First-principles data

* breaking of the Si-Ge bond in a cluster model of SiGe, SiH2(GeH3)-GeH3, on reaction with HF2⁻ in the aqueous phase, 1 M etchant, 6 more waters treated explicitly, associative channel: ωB97M-V/SMD//B3LYP-D4 (remark: this method missed its lab check) electronic complexation energy (reactant complex minus separated reactants) -11.0 kJ/mol, electronic energy of the first transition state (Si-F bond formation) relative to the separated reactants 18.6 kJ/mol, electronic energy of the first intermediate (adduct) relative to the separated reactants 15.1 kJ/mol, electronic energy of the post-cleavage intermediate Int2 (new ligand on the central atom) relative to the separated-reactant asymptote 33.9 kJ/mol, E_rel(Int3) vs. separated reactants, bond broken, new group on the centre 31.3 kJ/mol, Eel(TS4, H transfer) − Eel(separated reactants) 27.3 kJ/mol
* Si-O bond breaking by H3PO4(aq) in SiO2 modeled as a Si(OSiH3)F2-OSiH3 cluster, no further explicit waters, etchant at 1 mol/L, associative path: ωB97M-V/SMD//B3LYP-D4 (remark: this method missed its lab check) electronic complexation energy (reactant complex minus separated reactants) -37.9 kJ/mol, electronic energy of the first transition state (Si-O bond formation) relative to the separated reactants -22.3 kJ/mol, electronic energy of the intermediate (IM, adduct) relative to the separated-reactant asymptote -27.4 kJ/mol, electronic energy of the second transition state (Si–O bond breaking with hydrogen transfer) with respect to the isolated reactants 5.9 kJ/mol, electronic energy of the product complex relative to the isolated reactants -17.8 kJ/mol